First-principles data

According to r²SCAN, the (101) surface plane of Sc8Hf3TaN12 (space group C2/m, #12) has a specific surface energy of 1.53 J m-2. According to r2SCAN+rVV10, the (01-15) surface plane of AsPO4 (space group R3, #146) has a specific surface energy of 0.61 J m-2. At the r2SCAN+rVV10 level, the (10-10) surface plane of CaIn2SbAs (space group P-3m1, #164) shows a specific surface energy of 0.68 J m-2. According to r2SCAN+rVV10, the (130) surface plane of ordered GaSb0.5As0.5 (space group Pmn2_1, #31) has a specific surface energy of 0.63 J m-2. At the r²SCAN level, the (201) surface plane of DyMgB4 (space group Cmmm, #65) shows a specific surface energy of 2.10 J m-2. At the r2SCAN+rVV10 level, the (10-1) surface plane of oxygen monofluoride (space group C2/c, #15) shows a specific surface energy of 0.09 J m-2. According to r²SCAN, the (331) surface plane of LuYPt6 (space group Fm-3m, #225) has a specific surface energy of 1.97 J m-2. According to r²SCAN, the (10-12) surface plane of SrBe3O4 (space group P-62c, #190) has a specific surface energy of 1.39 J m-2. According to r²SCAN, the (110) surface of AlN (space group F-43m) has a specific surface energy of 2.52 J m-2. At the r2SCAN+rVV10 level, the (101) surface plane of bismuth copper oxyselenide (space group P4/nmm, #129) shows a specific surface energy of 0.69 J m-2. According to r²SCAN, the (320) surface plane of ordered Cd0.5Zn0.5O (space group Pna2_1, #33) has a specific surface energy of 1.03 J m-2. At the r2SCAN+rVV10 level, the (0001) surface plane of CsKSb (space group R-3m, #166) shows a specific surface energy of 0.24 J m-2. According to r²SCAN, the (010) surface plane of calcium tungstate (space group Cmcm, #63) has a specific surface energy of 0.31 J m-2. At the r2SCAN+rVV10 level, the (100) surface of SiS2 (space group P21/c) shows a specific surface energy of 0.12 J m-2. At the r²SCAN level, the (11-20) surface of Zn3BeSi2O8 (space group R3) shows a specific surface energy of 1.19 J m-2. At the r²SCAN level, the (103) surface plane of tungsten digermanide (space group I4/mmm, #139) shows a specific surface energy of 1.77 J m-2.